Simulation summary

When V$_4$HfCN$_4$ (space group R3m) is calculated with GFN1-xTB (tight binding) (remark: doubtful: it relaxed to a cell whose proportions differ from the given one's by over 8%; without LO-TO splitting), the highest phonon wavenumber at q = 0 (without LO–TO splitting) is 515 cm^-1.